the RPA on formation and cohesion (on r2SCAN's orbitals) predicts that alpha′-FeCo (remark: from ferromagnetic hcp Co) has a RPA formation energy of -0.11 eV atom⁻¹.